{"compound": "Rh₃₅Al₆₅ in amorphous form", "system": "quenched from the melt", "method": "GGA-PBEsol", "remark": "a learned potential made the glass", "typical distance from each Rh atom to its closest Rh neighbor [Å]": 2.92, "typical interatomic distance from rhodium to the closest aluminum [Å]": 2.45, "typical distance from each Al atom to its closest Al neighbor [Å]": 2.66}